C30H22F10N2O4 in P-1
functional: r2SCAN+rVV10
electrons per atom (filled shells, C 2p): 2.6
band centre from the valence band top (filled shells, C 2p): -5.01 eV
electrons per atom (filled shells, H 1s): 0.6
band centre from the valence band top (filled shells, H 1s): -5.22 eV
electrons per atom (filled shells, O 2p): 4.7
band centre from the valence band top (filled shells, O 2p): -4.51 eV

LaPd4Se2 in P42/mnm
functional: DFT-r2SCAN
resistivity times mean free path along worst axis: 42.9 ×10⁻¹⁶ Ω m²

Th(BH4)3 in Fm-3c
functional: DFT-r2SCAN
states at Fermi level with spin-orbit coupling: 0.25 per eV per atom

Sc<sub>10</sub>Sb<sub>3</sub>As<sub>3</sub> in P-62m
functional: DFT-r2SCAN
field gradient Vzz (Sb): 7.89 ×10²¹ V/m²
field gradient's asymmetry (Sb): 0.05
quadrupole coupling size (Sb): 104 MHz
highest NQR line (Sb): 31.1 MHz
field gradient Vzz (As): 4.14 ×10²¹ V/m²
field gradient's asymmetry (As): 0.14

Y5NiAg4 in P4/mmm
functional: DFT-r2SCAN
mean Bader basin volume (Y): 16.9 Å³
mean Bader basin volume (Ni): 25.4 Å³
mean Bader basin volume (Ag): 29.7 Å³

Ag<sub>2</sub>SbPS<sub>4</sub> in Cm
functional: DFT-r2SCAN
distance to the next valence band: 0.13 eV

Ca<sub>6</sub>RhBi<sub>2</sub> in P-62m
functional: r2SCAN+rVV10
mean Bader charge (Ca): 1.27 e
mean Bader charge (Rh): -3.26 e
mean Bader charge (Bi): -2.19 e

PbMg(BO<sub>3</sub>)<sub>2</sub> in R-3
functional: DFT-r2SCAN
field gradient Vzz (B): 2.74 ×10²¹ V/m²
field gradient's asymmetry (B): 0.00
quadrupole coupling size (B): 2.69 MHz
highest NQR line (B): 1.35 MHz
field gradient Vzz (O): -8.36 ×10²¹ V/m²
field gradient's asymmetry (O): 0.78